| formula | symmetry | system | theory | remark | net spin moment [μ_B/atom] | observed |
|---|---|---|---|---|---|---|
| FeCoPt2(110) surface | Pmmm, No. 47 | 4.4 Å film | PBEsol | - | 1.50 | - |
| cobalt(II) iodide | P-3m1, No. 164 | - | rev-vdW-DF2 | - | 0.33 | - |
| RhCo(11-20) surface | R-3m, No. 166 | 7.8 Å film | r2SCAN | - | 1.38 | - |
| BaFe2As2 | - | (101) film, about 8 Å thick, with P for the outermost As | PBE | doubtful: the cells may be in different spin or electronic states, so their differences needn't come from the stated change | 0.34 | - |
| FeCoNi2 | Cm, No. 8 | - | WC | - | 1.30 | - |
| FeNi3B2(110) surface | Fmm2, No. 42 | 3.6 Å film | PBE | - | 0.49 | - |
| L12-ordered Fe3Pt | - | - | WC | - | 1.94 | saturation moment per atom = 2.2 μB (Cu3Au (L1_2) type, ordered, extrapolated to 0 K, magnetization) |
| CoNiCu(11-20) surface | P3m1, No. 156 | 4.9 Å film | PBEsol | - | 0.80 | - |
| CuCrS2 | R3m | (11-20) surface, 5.2 Å film | vdW-DF2 | - | 0.75 | - |
| Co | Fm-3m | (111) surface, 4.1 Å film | PW91 | - | 1.68 | - |
| nickel(III) oxide | R-3c, No. 167 | - | AM05 | - | 0.00 | - |
| CsMn2P2(101) surface | I4/mmm, No. 139 | 3.6 Å film | PBEsol | - | 1.27 | - |
| CsCl-type CoTi(110) surface | - | 4.2 Å film | PBE | - | 0.00 | - |
| FeCoB2(100) surface | Pmn2_1, No. 31 | 6.0 Å film | PBEsol | - | 0.30 | - |
| dysprosium niobate | P2/c, No. 13 | - | HSE03 | - | 0.83 | - |
| CoPt2Ni(110) surface | Pmmm, No. 47 | 4.4 Å film | PBE | - | 0.92 | - |
| CoSbO4 | I-4m2 | (100) surface, 7.8 Å film | PBE | - | 0.24 | - |
| TiVW2O10 | Pmm2, No. 25 | - | PBEsol | - | 0.04 | - |
| InTiF4 | P-43m | - | r2SCAN | - | 0.17 | - |
| ZnNi3TiSiO8 | R3m, No. 160 | - | PBEsol | - | 0.43 | - |
| MnFeP2 | Pmn21 | (010) surface, 15.5 Å film | PBEsol | - | 0.39 | - |
| IrCo2Ag(110) surface | Pmmm, No. 47 | 8.5 Å film | PBE | - | 1.01 | - |
| CoSi2 | - | (111) film, about 9 Å thick, with Fe for the outermost Si | PBEsol | - | 0.69 | - |
| half-Heusler NiMnSb | F-43m | (110) surface, 6.2 Å film | PBEsol | - | 1.32 | - |